Computed values

Calculations on hexagonal Ga3Ni2Ti3 (P-62m) with r²SCAN yield a near-Fermi-level density of states (DOS, window half-width ≈ 0.2 eV) of 0.699 states/eV per atom.